Compound	Space group	Functional	Remark	Energy of mixing from InSnSb and InSnBi in the P3m1 structure [meV/atom]
In4Sn4Bi3Sb	P3m1, no. 156	HSE06	doubtful: it includes the strain energy of another functional's geometry	1.835